Calculated properties

According to DD-r2SCANH, FHS (space group P212121, no. 19) has a computed Eg (direct) of 4.923 eV. At the PBEsol level, Zn3S2Te (space group I-4m2) shows a C33 of 88.77 GPa, a C44 of 38.54 GPa, a Poisson's ratio νH in the Hill approximation of 0.310, a polycrystalline longitudinal sound velocity of 4.669 km/s, a transverse wave speed cT in a polycrystalline solid of 2.450 km/s and a θD from the mean sound velocity of 291.7 K. According to GW (G0W0@HSE06), BN (space group Fmm2) (at 1.5 GPa) has a computed bandgap energy of 5.20 eV. In the lab, BN (phase not stated) at ambient pressure shows a band gap of 5.9 eV (298 K). At the HSE06 level, chromium nitride (space group I4/mmm, no. 139) shows a largest single-site spin moment (m_max) of 2.541 μ_B. As measured, CrN (phase not stated) has an ordered moment of 2.36 μB (for Cr, 4.2 K, low-temperature distorted phase, neutron diffraction).